Simulation summary

crystal & symmetry & system & method & remark & result \\
\hline
CH$_{3}$CCH$_{2}$ on (110)-oriented tetragonal MoSi$_{2}$ with a mixed Mo/Si terminating layer & - & - & rev-vdW-DF2 & this method missed its lab check & formation energy with CH$_{4}$(g) and H$_{2}$(g) as reference states 2.00 eV \\
amorphous indium zinc oxide (In:Zn = 1:3 in atomic ratio) with interstitial hydrogen & - & 153-atom sample no. 5, Fermi level at the conduction band minimum, against ½H2 & HISS & a learned potential made the glass; not checked against measurements & defect formation energy at the lowest-energy site, q = +1 -0.96 eV; formation energy at the energetically preferred site for net charge -1, taking only the hydride form for the -1 state 0.77 eV; energy of formation at the most favourable site as a hydroxyl group with two neighbouring trapped electrons (charge -1) 0.06 eV \\
the gas-phase reaction AsEt3 + NH3 → AsEt2(NH2) + C2H6 & - & - & CCSD(T)//PBE0-D3(BJ) & not checked against measurements & enthalpy of reaction at 298 K -1.9 kJ mol⁻¹ \\
cubic copper & Fm$\bar{3}$m & vacancy-mediated migration of Mo, on Cu's site, paired with a vacancy of Cu & DFT (r2SCAN) & - & q$_{Bader}$(Mo) at the transition state 0.66 e; μ(Mo) at the transition state 1.73 μB; relaxation volume at the saddle point 2.2 Å³; minimum Mo-Cu distance at the transition state 2.43 angstrom \\
gas-phase DEA pathway of BH(OH$_{2}$) with BH⁻ as the ionic fragment and H$_{2}$O as the neutral fragment & - & - & r2SCAN-D4//ωB97X-D3(BJ) & not checked against measurements; a structure keeps a stray imaginary mode; the neutral has a lower form & reaction threshold energy from thermochemistry at 0 K 0.01 eV \\
InGaZnO$_{4}$ (amorphous) & - & O atom (bonded to 2 Ga and 1 Zn at 1.84 to 1.98 Å) (the higher in coupling of 2 such), defect-free, quenched sample 7 & LAK on r2SCAN geometries & such values missed their lab check; a learned potential made the glass & oxygen-17 quadrupolar coupling C_Q 5.74 MHz \\
gaseous BMe(NMe2)2⁺ & - & doublet, cation of: bis(dimethylamino)(methyl)borane & ωB97X-D3(BJ) & - & zero-point vibrational energy 5.645 eV \\
aq. Br$_{2}$ oxidation of In(OH)$_{2}$(H$_{2}$O)-AsH$_{2}$ (In-As bond, InAs cluster model) & - & 3 further explicit waters, etchant at 1 mol/L, multistep oxidation & LC-ωPBE-D3(BJ)/SMD//B3LYP-D4 & this method missed its lab check; another path, with a much lower barrier, may be taken instead; rough, as its top isn't a saddle; the metal has fewer neighbors than in many solids, so may react far more easily than its film; the metal may hold too few waters; ωB97M-V's barriers on metals are below measured ones & overall free-energy barrier ΔG‡ (25 °C, largest climb from the reactants or any earlier minimum) 13.0 kJ mol⁻¹; base-10 logarithm of the per-bond Eyring rate in s⁻¹ at 25 °C and an etchant concentration of 1 mol L⁻¹ 10.5 \\
gaseous Mo(NMe2) & - & name: (dimethylamido)molybdenum & binary-encounter-Bethe (BEB) theory on Hartree-Fock orbitals with an ωB97M-V threshold & not checked against measurements; Hartree-Fock's electronic state may differ from DFT's & peak electron-impact TICS 14.3 Å²; electron energy at the peak of the ionisation cross section 68 eV \\
fluorinated ($\bar{1}$11) facet of m-HfO$_{2}$ carrying 18.3 F per square nanometre & - & ligand transfer F* + SiCl3(CH3) → Cl* + SiFCl2(CH3), which hands Cl to a top Hf atom (originally bonded to 5 F and 3 O), 1.31 nm² cell & r2SCAN+rVV10 & the starting site has a lower form; the surface is metastable, as it has a lower form & Cl-Hf separation at the saddle point (bond formed in the reaction) 2.71 angstrom; Si-F separation at the saddle point (bond formed in the reaction) 1.81 angstrom; Si-Cl separation at the saddle point (bond broken in the reaction) 2.37 angstrom; F-Hf separation at the saddle point (bond broken in the reaction) 2.11 angstrom; lower bound on the magnitude of the transition-state imaginary frequency 58 1/cm \\
cubic molybdenum & Im$\bar{3}$m & unsupported (110) film with a thickness of 0.22 nm, made, 1 atomic layer & DFT (r2SCAN) & not checked against measurements; the relaxation wasn't fully converged; magnetic here, unlike the bulk, perhaps spuriously & energy ΔE above the bulk crystalline phase (T = 0 K) 3.101 eV atom⁻¹; excess energy normalized by the nominal surface area at 0 K 3.53 J m-2 \\
CsCl-type NiAl(110)/12.1 F atoms per nm²/CsCl-type NiAl(110) junction & - & listed from the bottom up, close-packed rows parallel & RPBE & the same calculation in r2SCAN missed its lab check; an idealized interface; the parted faces rebuild; a lower structure may exist & work of separation for the easiest cleavage plane 0.62 J m-2 \\
Cu(001)–Ir(001) junction of two fcc metals & - & listed from the bottom up, matched at 10:9 surface cells, strained by up to 1%, each crystal's close-packed rows turned from the last one's by 18° & r2SCAN + Landauer transport & this method missed its lab check; an idealized interface & area-normalized resistance 0.837 fΩ m²; average probability that an electron coming from the lower Cu is reflected 40.6 %; mean electron reflection probability for incidence from the upper Ir 68.6 %; Landauer conductance per unit area 0.6522 ×10¹⁵ S/m² \\
outward sulfur transport at the (111)-oriented aluminum surface & - & 2.0 S atoms/nm², from its most stable site up to 2.15 Å deep to that on the surface & BEEF-vdW + harmonic transition-state theory on rescaled rev-vdW-DF2 geometries and vibrations & not checked against measurements; a host atom moved far off its site & log₁₀(k/s⁻¹) at 200 °C 12.2; log₁₀(k/s⁻¹) at 300 °C 12.3; log₁₀(k/s⁻¹) at 400 °C 12.4 \\
gas-phase reaction SiEt(NMe2)3 → SiH(NMe2)3 + C2H4 & - & - & CCSD(T)//PBE0-D3(BJ) & not checked against measurements & enthalpy of reaction at 298 K 123.3 kJ mol⁻¹ \\
a-Al$_{2}$O$_{3}$ with an OH site density of 7.2 sites/nm² & - & inhibitor layer of dichlorodimethylsilane (bound by SiMe2Cl2 + H* → SiC2H6Cl* + HCl), 1.11 nm² cell & r2SCAN+rVV10 & this method missed its lab check on layers' densities and losses; one patch of a glass that a learned potential made; the slab has a lower form & saturation coverage, until sites run out or further molecules gain over 1.0 eV less than the first 3.6 molecules per nm² \\